Calculated properties

At the r²SCAN ΔSCF on r²SCAN+rVV10 geometries level, a Cl atom (bonded to Ta) of intact adsorbed TaCl5 on β-Si₃N₄(0001) (6.0 NH₂/nm², 6.0 NH/nm²) (coverage 0.67 per nm²) (remark: not checked against measurements; a bond of the surface opens) shows a Cl 2p3/2 CLS relative to gas-phase TaCl₅ (Cl bonded to Ta, averaged over 5 atoms) of -4.53 eV, an initial-state Cl 2p3/2 core-level shift vs. Cl bonded to Ta in gas-phase TaCl₅, averaged over 5 such atoms of -3.51 eV and a final-state (screening) contribution to the Cl 2p3/2 binding-energy shift relative to Cl bonded to Ta in gaseous TaCl₅, averaged over 5 such atoms of -1.02 eV.
According to HSE06, an H interstitial near the Al₂O₃/Al₀.₂₅Ga₀.₇₅N(0001) interface (4.6 Å into the amorphous Al2O3 from interface 2, the N face, (000-1), of Al0.25Ga0.75N against Al2O3, bonded to 1 O at charge +1, bonded to 1 Al at charge -1) (remark: one site in one model; a metastable level; this method missed its lab check; includes rebonding) has an E_T,vert(0→-1) − E_V(Al₀.₂₅Ga₀.₇₅N) of 3.59 eV, a structural relaxation energy after vertical charging, q = 0 to q = -1 of 2.15 eV and a mass-weighted atomic displacement on charge capture or emission, ΔQ (0/-1) of 3.0 amu^½ Å.